Computed values

(010) orthorhombic TlMnCl3 surface (space group Pnma), 3.8 Å slab by r²SCAN → ionization potential 6.46 eV
triclinic TiMo3S6Te2 (space group P1), neutral V_{Mo} (site 3 of 3), 24-atom host supercell by r2SCAN+D3(BJ) (remark: doubtful: the cell, or its vacuum, may be too small for this result) → mean outward shift of the defect site's first shell of neighbours 0.098 Å, largest shift of a host atom 0.640 Å
monoclinic K2TeBr4I2 (space group C2/m), neutral V_{I}, 36-atom host supercell by SOGGA → net spin moment of the cell 0.998 μB, largest spin moment on one atom 0.295 μB
(100) tetragonal YRhBi2 surface (space group P4/nmm), 4.5 Å slab by GGA-PBEsol → density of states within about 0.2 eV of the Fermi level 0.313 states/eV per atom
(11-20) trigonal RbPbTlBr6 surface (space group P312), 11.3 Å slab by r²SCAN → computed smallest direct gap 1.923 eV
cubic Ra2TlTaO6 (space group Fm-3m) by HSE12s → mean electron mass 0.35 electron masses
tetragonal LiYB4H16 (space group P-42m) by r²SCAN → computed widest gap near the Fermi level 6.029 eV, computed gap between filled and empty levels 6.029 eV
tetragonal ordered Ga0.5Al0.5Sb (space group I-42d), Hg_{Al}, 1 out of 10 by r2SCAN+SOC (remark: doubtful: it includes the strain energy of another functional's geometry) → substitution energy 0.97 eV